Simulation summary

Within r2SCAN, AgAl$_{3}$Ga$_{2}$ (C2/m, #12) is found to have a density ρ of 5.50 g/cc.
GaIn (Pmmn, #59) was studied in r2SCAN (remark: elastically unstable), where its density ρ equals 6.87 g/cc.
Within r2SCAN, BaIn$_{2}$Pt$_{2}$ (P4/nmm, #129) is found to have a density ρ of 10.2 g/cc.
Within r2SCAN, Co$_{4}$InSc (F$\bar{4}$3m, #216) is found to have a density ρ of 7.90 g/cc.
AsBiLaNi$_{2}$ (P4/nmm, #129) was studied in r2SCAN, where its density ρ equals 9.17 g/cc.
Within r2SCAN, CuGa$_{3}$Pt$_{2}$ (R$\bar{3}$c, #167) is found to have a density ρ of 11.1 g/cc.
La$_{2}$O$_{6}$ZnZr (R$\bar{3}$, #148) was studied in r2SCAN, where its density ρ equals 6.62 g/cc.
AsBaO$_{5}$Sc (C2/c, #15) was studied in r2SCAN (remark: elastically unstable), where its density ρ equals 4.75 g/cc.
O$_{8}$PW$_{2}$ (P2$_{1}$2$_{1}$2$_{1}$, #19) was studied in r2SCAN+U, where its density ρ equals 5.73 g/cc.
In experiments on O3RuSr (orthorhombic, Pnma), the density is 6.484 g/cm³. tetragonal O$_{3}$RuSr (I4/mcm, #140) was studied in r2SCAN, where its density ρ equals 6.48 g/cc.
Within r2SCAN, AgAl$_{2}$MgZn (I4mm, #107) (remark: elastically unstable) is found to have a density ρ of 4.60 g/cc.
Within r2SCAN+U, CrP4O12 (C2/c) is found to have a density ρ of 2.82 g/cc.